CuPdTe2I [Pnma] by r2SCAN → G 24 GPa, Young's modulus E 64 GPa
orthorhombic InS [Pbca] by HSE06 → computed E_g 2.39 eV [lab value: InS (β, orthorhombic, Pnnm): band gap 2.07 eV (indirect)]
cubic LiRuAlSi [F-43m] by r2SCAN → ΔE_f -0.43 eV per atom
orthorhombic Li2SiAs2 [Fdd2] by r2SCAN → ΔE_f -0.54 eV per atom
(310)-oriented cubic MgFeH3 surface [Pm-3m] by r2SCAN → surface energy σ 1.13 J m-2
monoclinic CsSbTe4 [P21/c] by r2SCAN+rVV10 → ΔE_f -0.39 eV per atom
cubic Li2MgGa [F-43m] by PBEsol → G 25 GPa, Young's modulus E 60 GPa
trigonal Ti4CP3 [P-3m1] by r2SCAN → G 115 GPa, Young's modulus E 280 GPa